Fe2InSi (P4/mmm), spins alternating (110) planes
functional: vdW-DF-cx
magnetic moment per atom: 0.00 μB per atom

MoKCs2Cl6 (Fm-3m)
functional: r2SCAN
magnetic moment per atom: 0.30 μB per atom